1. Pb2 Se3 Sn1 [P2/m], neutral vacancy on the selenium sublattice (VSe) (site 4 of 4), 24-atom cell, from the pure elements: DFT-LDA (remark: doubtful) formation energy 2.2 eV
2. S1 Se3 Sn2 [C2/m]: DFT-LDA formation energy per atom -0.4 eV/atom
3. As1 In3 N2 [P6_3mc], neutral arsenic on the indium site (AsIn) (next to 4 N), 36-atom cell, from the pure elements: DFT-LDA (remark: doubtful: it includes the strain energy of another functional's geometry) formation energy 2.2 eV
4. (10-10)-oriented 4H-SiC surface [P6_3mc], 10.7 Å film, hydrogen-capped: BLYP CBM depth below vacuum 2.0 eV
5. (11-20)-oriented As1 Br1 Zn2 surface [R3m], 6.1 Å film: DFT-LDA CBM depth below vacuum 4.2 eV
6. Al5 As3 P1 Sb1 [Imm2]: MACE-MPA-0 (machine-learned potential) atomic volume 24 Å³/atom
7. (1 0 0)-oriented As1 Ni1 Rh1 surface [P4/nmm], 7.1 Å film: SevenNet-l3i5 (machine-learned potential) surface formation energy 1.2 J/m^2
8. S1 Te1 Zn2 [P3m1]: HSE03 computed bandgap 1.1 eV [observed: ZnS0.5Te0.5 (alloy): band gap = 2.36 eV]